Q: What does hybrid DFT (HSE06) give for a Cl substitutional (Cl_C) in cubic C (Fd-3m, no. 227) (overall spin moment 2 μB when the defect charge is -1, 1 μB when it is -2) (remark: such values missed their lab check)?
A: The emission FWHM at 0 K for hole capture in charge state -2 is 0.26 eV.

Task: estimate the DFT (r2SCAN) result for a missing Ga atom adjacent to Si on the As site (V_Ga–Si_As) in GaAs (gallium arsenide) (overall spin moment 0 μB when the defect charge is -2, 1 μB when it is -3) (remark: the pair isn't bound at some charges; such values missed their lab check).
Answer: emission FWHM at 0 K for hole capture in charge state -3 0.10 eV